Calculated properties

SnHg$_{4}$Se$_{5}$ [I4/mmm] by r²SCAN => density 9.024 g/cm³, mean distance to the nearest neighbour 2.841 Å, lattice constant a 4.073 Å, lattice constant c 29.19 Å, mean distance from the Hg site to its 6 nearest neighbours 2.899 Å
Ga$_{5}$InP$_{6}$ [R3] by GGA-PBEsol => hole mass (harmonic mean over directions) 0.242 m_e, shear modulus (Hill average) 47.69 GPa, Young's modulus (Hill average) 119.5 GPa, elastic constant C11 150.3 GPa, elastic constant C12 52.93 GPa
antifluorite dimagnesium carbide by HSE => calculated smallest direct gap 2.362 eV
BaMnO2 [Cmcm], on the lattice of BaCuO2 by HSE => calculated band gap 0.00 eV
Ti$_{6}$CSb [R-3] by TM => density of states within about 0.2 eV of the Fermi level 0.745 states/eV per atom
L12 Pd$_{3}$Ti [Pm-3m] by r²SCAN (remark: doubtful: the average over energy may be far from the value at the Fermi level itself, and can even change the other way) => density of states within about 0.2 eV of the Fermi level 0.511 states/eV per atom
Mg$_{4}$Si$_{3}$GeN$_{8}$ [P1] by r²SCAN => mean distance from Ge to its 4 nearest neighbours 1.854 Å
InK$_{2}$Br$_{5}$ [C2] by MACE-MPA-0 (machine-learned potential) => shear modulus (Hill average) 2.48 GPa, Young's modulus (Hill average) 6.66 GPa, Poisson's ratio (Hill average) 0.343, longitudinal speed of sound in a polycrystal 1.884 km/s, transverse speed of sound in a polycrystal 0.921 km/s, elastic Debye temperature 88.56 K
MgCu$_{2}$SiS$_{4}$ [Pc] by PET-OMat-S (machine-learned potential) => shear modulus (Hill average) 27.59 GPa, Young's modulus (Hill average) 73.50 GPa, Poisson's ratio (Hill average) 0.332, longitudinal speed of sound in a polycrystal 5.714 km/s, transverse speed of sound in a polycrystal 2.865 km/s, elastic Debye temperature 358.5 K
Sc$_{3}$Se$_{2}$S$_{2}$ [C2/m], +1% (001) biaxial strain by r²SCAN => calculated band gap 0.00 eV
AlAgSeS [Cc] by MACE-MPA-0 (machine-learned potential) => formation energy -0.69 eV per atom
Al2CO [R-3m] by r²SCAN => volume 9.9 Å³ per atom